DFT results

SiO2(101) (α-cristobalite) with 2.4 trimethylsiloxy groups and 2.4 OH per nm², reaction O-H* + ZnEt2 → O-ZnEt* + C2H6 (first ligand exchange), cell area 1.63 nm² / transition-state theory on HSE06-D3(BJ)//r2SCAN+rVV10 with a ωB97M-V cluster correction (remark: r2SCAN+rVV10 missed its lab check on barriers) / log_10 k(300 °C) for barrier crossing by the adsorbed reactant (k in s⁻¹): 3.9 / log_10 k(400 °C) for barrier crossing by the adsorbed reactant (k in s⁻¹): 5.1
Hf_Ga defect near the interface between amorphous Al2O3 and the amorphous InGaZnO4 beneath it, z = 0.4 Å into a-InGaZnO4 (z = 0 at interface 2), bonding neighbors: 5 O / HISS (remark: one site in one model; shallow levels aren't counted) / stable defect charge from VBM to CBM of amorphous InGaZnO4: 1 e
SH/H-terminated Ge(100)-(2×1) (one of each per dimer, all SH on one side of the row), etch step (*Ge)2(*GeH)Ge(SH) + HBr(g) → (*Ge)2(*GeH)GeBr + H2S(g) (HBr replacing SH), at the Ge that loses its 2.27 Å bond, starting from S at 2.27 Å and Ge at 2.45, 2.46, 2.51 Å, 1.28 nm² surface cell / transition-state theory on HSE06-D3(BJ)//r2SCAN+rVV10 (remark: r2SCAN+rVV10 missed its lab check on barriers) / log10 reaction rate (s⁻¹ per free site, from gas, 1 Torr, 25 °C): -3.1 / log10 reaction rate (s⁻¹ per free site, from gas, 1 Torr, 250 °C): -0.9 / log10 reaction rate (s⁻¹ per free site, from gas, 1 Torr, 600 °C): 0.4 / log10 of the forward rate constant (s⁻¹) at 25 °C, starting from the adsorbed reactant: 0.2 / log10 of the forward rate constant (s⁻¹) at 250 °C, starting from the adsorbed reactant: 5.4 / log10 of the forward rate constant (s⁻¹) at 600 °C, starting from the adsorbed reactant: 8.2
Hf replacing Si near the interface of (100)-oriented orthorhombic Hf0.5Zr0.5O2 on amorphous SiO2, z = 1.0 Å into a-SiO2 (z = 0 at interface 2), bonding neighbors: 5 O / HISS (remark: one site in one model; shallow levels aren't counted) / stable charge state with the Fermi level at the VBM of orthorhombic Hf0.5Zr0.5O2: 2 e / most stable charge state for EF at the conduction band minimum of orthorhombic Hf0.5Zr0.5O2: 0.00 e
monoclinic zirconia (P21/c), Y incorporated on the Zr sublattice adjacent to F incorporated on the O sublattice, 0 charge state, on the oxygen site with 3 zirconium neighbors between 2.05 and 2.16 Å / r²SCAN / Bader atomic charge at a single O site (distance to defect centre: 2.2 Å): -1.37 e / ⟨q_Bader⟩ over 2 O atoms at 2.3 Å from the defect centre: -1.31 e / Bader atomic charge at a single O site (distance to defect centre: 2.7 Å): -1.37 e / Bader atomic charge at a single Zr site (distance to defect centre: 2.8 Å): 2.66 e / Bader atomic charge at a single O site (distance to defect centre: 2.9 Å): -1.37 e / Bader atomic charge at a single Zr site (distance to defect centre: 3.1 Å): 2.66 e
gas-phase dissociation WCl5(OtBu)⁻ → WCl5 + OtBu⁻ / ωB97M-V//ωB97X-D3(BJ) (remark: not checked against measurements; far from the other functionals) / fragmentation energy at 0 K: 4.97 eV
adsorbed SiH4 on Si-terminated Mo3Si(110) carrying 7.4 pre-adsorbed Br per nm², supercell area of 1.35 nm² / RPBE//rev-vdW-DF2 (remark: a rough estimate, and no saddle) / adlayer penetration energy, referenced to the gas-phase molecule: 1.61 eV
CoCp2 adsorbed on bare Pt(111), intact molecule, surface coverage 0.94 nm^-2 / r2SCAN+rVV10 (remark: this method missed its lab check; partly dissociated, with a bond stretched by over 18%) / adsorption energy (negative if bound): -3.06 eV
bare GaAs(110), band of the As-Si stretch of Si bonded to As and three C (one mode per cell) at the reacting site after the step SiMe3(NMe2) → SiMe3* + NMe2*, 1.4 nm² cell / PBEsol (remark: the product may have lower forms) / mean bond distance of the stretching bonds: 2.391 angstrom
intermediate of the gas-phase ligand exchange Hf(N(CH3)2)4 + AlI3 → Hf(N(CH3)2)3I + Al(N(CH3)2)I2, 2S+1 = 1, bonds present: old and new, off-path structure / ωB97X-D3(BJ) / entropy relative to the separated reactants at 298 K and 1 bar: -220.4 J/(mol K) / sum of Hirshfeld charges on the atoms of the first reactant: 0.13 e
2H-molybdenum ditelluride, interstitial Ti atom / r2SCAN+rVV10 with HSE06 band edges (remark: a lower state may be missing; a charge may not be stable) / lowest stable net charge: -2 e
heavily molybdenum-doped ZnO (P63mc, 6.25% of the zinc replaced, 2.6×10²¹ dopant atoms/cm³), neutral dopant superlattice, lattice fixed at the undoped r2SCAN value, Cs site, without SOC / LAK on r2SCAN geometries (remark: not checked against measurements; another form is close in energy, and other methods may prefer it) / folding-corrected band slope dE/dk at the Fermi surface relative to the undoped band's: 0.84 / spectral weight of the unfolded band at the Fermi surface: 80 % / Mo character of the band at the Fermi surface: 13 % / site-projected band weight at the Fermi surface (replaced atom, before doping): 2.7 %
Al2Sc (Fd-3m), self-supporting film (orientation (100), thickness 0.69 nm), 7 atomic planes, top and bottom surfaces terminated by aluminum / PBEsol on rescaled r2SCAN geometries (remark: this method missed its lab check on elements' work functions; the relaxation wasn't fully converged) / WF: 4.28 eV
bixbyite indium oxide (Ia-3), interstitial H atom adjacent to C incorporated on the O sublattice, charge 0, spin 1/2, about C1 symmetry, nucleus: O with 4 In at 2.18 to 2.25 Å and 1 H at 2.19 Å, 2.83 Å from the atom with the most spin / HSE06 (remark: this charge is never the stable one) / isotropic part of the ¹⁷O hyperfine tensor: -14.6 MHz / uniaxial hyperfine constant b of the oxygen-17 nucleus (A∥ = a + 2b): -5.87 MHz / ¹⁷O nuclear quadrupole coupling e²Qq/h: 1.38 MHz / ηQ: 0.25 / site spin magnetisation (Voronoi-cell integration): 0.033 electrons / local s-channel spin population (PAW-sphere projection): 0.002 electrons
amorphous In-Ga oxide (In:Ga = 2:1), O atom (bonded to 3 In and 1 Ga; 2.80 Å from the defect) at an O vacancy holding two H (charge +2; as one H on metal and a hydroxyl; the missing O was bonded to 2 In and 1 Ga; nearest metals Ga at 1.9 Å, In at 2.2 Å, In at 2.2 Å, In at 3.4 Å and In at 3.7 Å) / r²SCAN (remark: such values missed their lab check; a learned potential made the glass) / electric quadrupole coupling constant C_Q of the O-17 nucleus: -2.89 MHz / asymmetry parameter η of the electric field gradient tensor: 0.71
amorphous In-Ga-Zn oxide (In:Ga:Zn = 2:1:3), O atom (bonded to 4 Zn; 3.45 Å from the defect) at an O vacancy (charge +2; the missing O was bonded to 2 In and 2 Zn; nearest metals In at 2.3 Å, In at 2.6 Å, Zn at 2.7 Å, Zn at 3.0 Å and Zn at 3.1 Å) / HSE06 on r2SCAN geometries (remark: such values missed their lab check; a learned potential made the glass) / electric quadrupole coupling constant C_Q of the O-17 nucleus: 2.32 MHz
Ti(OiPr)4 adsorbed on bare TiN(111), ending in Ti, coverage 0.68 per nm², intact / r2SCAN+rVV10 (remark: may include a change of the slab's magnetic state; the slab's magnetism is unchecked; the slab's magnetism is probably much exaggerated; at best metastable, as a reacted form is lower in r2SCAN+rVV10) / shortest bond from adsorbed Ti to substrate Ti: 2.67 angstrom / shortest adsorbate–surface C–Ti distance: 2.52 angstrom / shortest adsorbate–surface O–Ti distance: 2.17 angstrom / shortest adsorbate–surface H–Ti distance: 1.95 angstrom / largest adsorption-induced change in Ti-O bond length: 0.318 angstrom / largest adsorption-induced change in C-O bond length: 0.071 angstrom
O dangling bond (backed by one Si) with added H near the interface of amorphous SiO2 on monolayer MoS2, 0.5 Å from interface 1 on the amorphous SiO2 side / HSE06+D3(BJ) (remark: one site in one model; a lower structure may be missing; this method missed its lab check) / Eb (>0 bound, free H atom reference) at midgap EF in ML MoS2: 4.89 eV / H binding energy vs. the free atom, positive when bound, EF at the 1L-MoS2 CBM: 3.83 eV
a-Ga-Zn-O (cation ratio Ga:Zn = 1:1), Ga atom (with a share of the trapped electrons; neighbours O at 1.88, 1.90 and 1.99 Å; nearest metal Zn at 2.34 Å; 4.6 Å from the defect) at interstitial H (charge -1; as a hydroxyl; nearest metals Zn at 2.5 Å, Zn at 2.6 Å, Zn at 3.0 Å, Ga at 3.0 Å and Zn at 3.2 Å) / LAK on r2SCAN geometries (remark: such values missed their lab check; a learned potential made the glass; metals trap two of the electrons) / ⁷¹Ga quadrupolar coupling constant C_Q: -33.5 MHz / asymmetry parameter η of the electric field gradient tensor: 0.51
Al7BN8 (Cm), Ce on Al's site, an ordered alloy, on the 4b site with 4 N neighbours at a mean 1.90 Å / HSE06 (remark: less sure for a partly filled d or f shell; a charge may not be stable; the carriers may be the host's own; the host's gap may be too narrow; not checked against measurements) / (2−/−) thermodynamic transition level above the valence band edge: 4.58 eV / (2−/−) thermodynamic transition level below the conduction band edge: 0.47 eV
amorphous GeSe2, reaction Ge-Se + HCl → Ge-Cl + H-Se of one molecule with one Ge-Se bond, at one 2.35 Å bond picked as typical, with the attacked Ge bonded to 4 Se, and the leaving Se to 2 Ge at an angle of 107° to the bond / rev-vdW-DF2 on r2SCAN+rVV10 geometries (remark: the same calculation in r2SCAN+rVV10 missed its lab check on reaction energies; a learned potential made the glass) / reaction energy ΔE referenced to the isolated molecule and the bare glass, negative if favorable: 0.28 eV
an O vacancy with added 2 H near the interface of SiO2 on the polar faces of GaN, 2.5 Å into the amorphous SiO2 from interface 1, the Ga face, (0001), of GaN against SiO2 / r²SCAN (remark: one site in one model; not checked against measurements) / binding energy (positive if bound) relative to 2 separate atoms of interstitial H 3.9 Å into the amorphous SiO2 (Fermi level at the CBM of GaN): 0.76 eV
CH3CH2I* → CH2CH2I* + H* on Ru(0001) precovered with 2.9 CH2CHCH2/nm², supercell area of 1.02 nm² / optB88-vdW//rev-vdW-DF2 (remark: the same calculation in rev-vdW-DF2 missed its lab check on clean surfaces' barriers; the clean surface's value is doubtful) / coverage-induced shift of the transition-state energy from its clean-surface value, both relative to the gas phase: 1.16 eV
surface step NiCl2* + H* → NiCl* + HCl* on the Ni/Si-terminated NiSi(111) surface at a preadsorbed H coverage of 2.6 nm⁻², supercell area of 1.16 nm² / RPBE//rev-vdW-DF2 (remark: the layer rearranges into a higher form than its reference, and a lower one may exist; the clean surface's value is doubtful; the barrier may be too low, as DFT didn't follow the whole path) / coverage-induced shift of the transition-state energy from its clean-surface value, both relative to the gas phase: 0.66 eV